First-principles data

Within r2SCAN, Ru (Fm-3m) (in uniaxial strain normal to (110), lateral lattice held) (remark: run without spin, though a magnetic state lies lower at the highest stress) is found to have a ρv² of the slowest elastic wave at 3% elongation of 110.7 GPa.
Within r2SCAN, RuSi (Pm3̄m) (shear plane (110), shear direction [11̄0], remaining stresses zero) (remark: past the first instability in r2SCAN) is found to have a ρv² of the slowest elastic wave under 14% shear strain of 38.3 GPa.